Within r2SCAN on r2SCAN+rVV10 geometries, an As atom (bonded to 3 Pd of the surface) of reacted AsH3 (split into As (on Pd) and 3 × H (on Pd)) on clean Pd(111) surface (θ = 0.95 nm⁻²) (remark: other products may be lower) is found to have a Bader charge of As (ground state) of 0.38 e, a Bader charge of As (with the core hole, counting its charge) of 0.02 e and an adsorbate's gain of Bader electrons with the core hole (which overstates the charge transfer) of 1.37.
The F–As complex (F_C–As_Si) in 4H-CSi (4H polytype, charge 0, on the Si site with 4 C at 1.89 to 1.90 Å and the C site with 4 Si at 1.89 Å, atom: As with 3 C at 1.97 to 2.00 Å and 1 F at 2.56 Å, part of the defect) was studied in r2SCAN, where its Bader charge of As (ground state) equals 0.76 e.
Within r2SCAN, (100) cleavage with As replacing Mo atoms at the fracture plane in Mo (No. 229) (arsenic sheet concentration 2.52/nm², equivalent to 1 in every 4 primitive planar cells, neutral supercell, split at an interlayer distance of 1.58 Å and then relaxed, As on the exposed face) (remark: r2SCAN probably overstates the clean faces' magnetism) is found to have a Bader charge of As of -0.79 e, a shortest As-Mo distance of 2.706 Å and a height of As above the outermost host atom of 0.12 Å.
(100) cleavage with As replacing Fe atoms at the fracture plane in Fe (No. 229) (arsenic sheet concentration 3.22/nm², equivalent to 1 in every 4 primitive planar cells, neutral supercell, split at an interlayer distance of 1.39 Å and then relaxed, As on the exposed face) was studied in PBEsol, where its Bader charge of As equals -0.46 e, its shortest As-Fe distance equals 2.471 Å, its height of As above the outermost host atom equals 0.14 Å and its magnetic moment of As equals 0.06 μB.
Within r2SCAN on r2SCAN+rVV10 geometries, an As atom (bonded to 3 H, and to Ga of the surface) of intact adsorbed AsH3 on clean (110)-oriented GaAs surface (θ = 0.74 nm⁻²) is found to have a Bader charge of As (ground state) of 0.69 e, a Bader charge of As (with the core hole, counting its charge) of 0.44 e and an adsorbate's gain of Bader electrons with the core hole (which overstates the charge transfer) of 0.37.
The H–vacancy complex (H_i–V_As) in zinc-blende AlAs (No. 216) (charge +2, atom: As with 4 Al at 2.40 to 2.50 Å, 4.0 Å from the defect) was studied in r2SCAN, where its Bader charge of As (ground state) equals -1.98 e and its change in the Bader charge of As (from the perfect crystal) equals 0.01 e.